Task: estimate the DFT-PBEsol result for Mg3ZnS2Te2 (Pmm2).
Answer: bulk modulus B 49 GPa

Q: What does DFT-PBEsol give for Cd₂Zn₃S₂Se₃ (R3m)?
A: The bulk modulus B is 62 GPa.

Task: estimate the DFT-PBEsol result for K₂Li₂HfTe₄ (C222).
Answer: bulk modulus B 14 GPa

Task: estimate the DFT-PBEsol result for Nb5Ru (Cmmm).
Answer: bulk modulus B 209 GPa

Q: What does DFT-PBEsol give for Sr₃La₃P₃Te₂Se (Cm)?
A: The bulk modulus B is 54 GPa.

Task: estimate the rigid-ion Morse (force field) result for Ni2SnO4 (Fd-3m) (remark: not the ground state).
Answer: bulk modulus B 162 GPa

Task: estimate the DFT-PBEsol result for TiTaNb₂ (Pmmm).
Answer: bulk modulus B 171 GPa

Task: estimate the DFT-r2SCAN result for Y₂ZrN₃ (I4/mmm).
Answer: bulk modulus B 194 GPa